{"formula": "GaN (P63mc) at a doping level of 2.7×10²¹ cm⁻³ (6.25% substitution of Ga by Hf)", "case": "periodic dopants in the neutral charge state, lattice vectors of the r2SCAN-relaxed undoped host, spin-orbit effects omitted", "xc": "r²SCAN", "remark": "the same calculation in HSE06 missed its lab check", "computed change in E_g with doping (host-like valence edge to host-like conduction edge) [eV]": 0.054}
{"formula": "2H-MoTe2 (P63/mmc) with F on 1% of the Te sites (2.6×10²⁰ cm⁻³)", "case": "bulk layered crystal, periodic array of neutral dopants, at the undoped r2SCAN+rVV10 lattice, site symmetry m, no spin-orbit coupling", "xc": "LAK on r2SCAN+rVV10 geometries", "remark": "not checked against measurements; another form is close in energy, and other methods may prefer it; other states lie between the host-like edges", "computed change in E_g with doping (host-like valence edge to host-like conduction edge) [eV]": 0.005}
{"formula": "Zn₂SnO₄ (P₄₁₂₂):Hf_Sn 12.5%, 1.5×10²¹ cm⁻³", "case": "periodic dopants in the neutral charge state, lattice vectors of the r2SCAN-relaxed undoped host, spin-orbit effects omitted", "xc": "HSE06 on r2SCAN geometries", "remark": "this method missed its lab check", "computed change in E_g with doping (host-like valence edge to host-like conduction edge) [eV]": 0.158}
{"formula": "SrTiO₃ in the cubic Pm-3m structure with 3.7% of the Ti atoms replaced by Ce (6.2×10²⁰ cm⁻³)", "case": "periodic dopants in the neutral charge state, lattice vectors of the r2SCAN-relaxed undoped host, spin-orbit effects omitted", "xc": "TASK on r2SCAN geometries", "remark": "the same calculation in HSE06 missed its lab check; forms that distort the whole host were lower", "computed change in E_g with doping (host-like valence edge to host-like conduction edge) [eV]": 0.054}
{"formula": "cubic diamond (Fd-3m) with 1.56% substitution of C by As (dopant density 2.8×10²¹ cm⁻³)", "case": "periodic dopants in the neutral charge state, lattice vectors of the r2SCAN-relaxed undoped host, spin-orbit effects omitted", "xc": "r²SCAN", "remark": "the same calculation in HSE06 missed its lab check", "computed change in E_g with doping (host-like valence edge to host-like conduction edge) [eV]": -0.209}
{"formula": "F-43m AlSb host with zinc incorporated at 3.12% of the aluminum lattice positions (5.4×10²⁰ cm⁻³)", "case": "neutral dopants in a periodic supercell, lattice constants fixed at the undoped r2SCAN+rVV10 values, without SOC", "xc": "TASK on r2SCAN geometries", "remark": "the same calculation in HSE06 missed its lab check", "computed change in E_g with doping (host-like valence edge to host-like conduction edge) [eV]": -0.045}
{"formula": "R3m InGaZnO₄ with Ge substituted for 4% of the Zn atoms (4.9×10²⁰ cm⁻³)", "case": "Ga and Zn on separate crystal planes, periodically arranged neutral dopants, cell fixed to the undoped r2SCAN one, spin-orbit interaction omitted", "xc": "TASK on r2SCAN geometries", "remark": "the same calculation in HSE06 missed its lab check", "computed change in E_g with doping (host-like valence edge to host-like conduction edge) [eV]": -0.081}
{"formula": "F-43m GaSb host with thallium incorporated at 3.12% of the gallium lattice positions (5.5×10²⁰ cm⁻³)", "case": "neutral dopants in a periodic supercell, lattice constants fixed at the undoped r2SCAN+rVV10 values, without SOC", "xc": "r²SCAN", "remark": "the same calculation in HSE06 missed its lab check", "computed change in E_g with doping (host-like valence edge to host-like conduction edge) [eV]": -0.025}
{"formula": "F-43m GaAs host with boron incorporated at 3.12% of the gallium lattice positions (6.9×10²⁰ cm⁻³)", "case": "periodic dopants in the neutral charge state, lattice vectors of the r2SCAN-relaxed undoped host, spin-orbit effects omitted", "xc": "HSE06 on r2SCAN geometries", "remark": "this method missed its lab check", "computed change in E_g with doping (host-like valence edge to host-like conduction edge) [eV]": -0.107}
{"formula": "Cl-doped ZnSe (F-43m, 6.25% of Se sites substituted, 1.4×10²¹ cm⁻³)", "case": "periodic dopants in the neutral charge state, lattice vectors of the r2SCAN-relaxed undoped host, spin-orbit effects omitted", "xc": "LAK on r2SCAN geometries", "remark": "the same calculation in HSE06 missed its lab check", "computed change in E_g with doping (host-like valence edge to host-like conduction edge) [eV]": -0.061}
{"formula": "F-43m InP host with thallium incorporated at 3.12% of the indium lattice positions (6.1×10²⁰ cm⁻³)", "case": "neutral dopants in a periodic supercell, lattice constants fixed at the undoped r2SCAN+rVV10 values, without SOC", "xc": "HSE06 on r2SCAN geometries", "remark": "this method missed its lab check", "computed change in E_g with doping (host-like valence edge to host-like conduction edge) [eV]": -0.059}
{"formula": "2H-WSe₂:P (P63/mmc, [P] = 3.2×10²⁰ cm⁻³, 1% of Se sites)", "case": "neutral dopants periodically arranged in the layered bulk, cell fixed to the undoped r2SCAN+rVV10 one, spin-orbit interaction omitted", "xc": "r2SCAN on r2SCAN+rVV10 geometries", "remark": "the same calculation in HSE06 missed its lab check", "computed change in E_g with doping (host-like valence edge to host-like conduction edge) [eV]": -0.048}